crystal, symmetry, system, functional, volume [Å³/atom]
SnH, P42/mmc, -, GGA-PBEsol, 15.8
TaMo, R-3m, under biaxial strain of +4.5% in the (0001) plane, r²SCAN, 17.6